DFT results

Within transition-state theory on HSE06-D3(BJ)//r2SCAN+rVV10 with a ωB97M-V cluster correction, the reaction N-H* + Si2H6 → N-SiH2(SiH3)* + H2 (first ligand exchange) on β-Si3N4(0001) with 6.0 NH2 and 6.0 NH per nm² (1.50 nm² cell) (remark: r2SCAN+rVV10 missed its lab check on barriers) is found to have a log10 k for the surface reaction of the adsorbed reactant (k in s⁻¹, 300 °C) of -0.6 and a log10 k for the surface reaction of the adsorbed reactant (k in s⁻¹, 400 °C) of 1.3.
The reaction O-H* + O-Ga(OH)2* → (O)2Ga(OH)* + H2O (condensation; following O-H* + GaMe3 → O-GaMe2* + CH4 and then O-GaMe2* + H2O → O-GaMe(OH)* + CH4 and then O-GaMe(OH)* + H2O → O-Ga(OH)2* + CH4; the grafted Ga is bonded to one O and one OH of the surface) on OH-functionalized amorphous SiO2 (4.1 groups/nm²) (1.45 nm² surface cell) was studied in transition-state theory on RPBE//r2SCAN+rVV10 (remark: not checked against measurements; one patch of a glass that a learned potential made; the products lie above the transition state), where its decadic logarithm of the unimolecular rate constant in s⁻¹ for barrier crossing at 100 °C equals 7.0, its decadic logarithm of the unimolecular rate constant in s⁻¹ for barrier crossing at 200 °C equals 8.1, its decadic logarithm of the unimolecular rate constant in s⁻¹ for barrier crossing at 300 °C equals 8.9 and its decadic logarithm of the unimolecular rate constant in s⁻¹ for barrier crossing at 400 °C equals 9.4.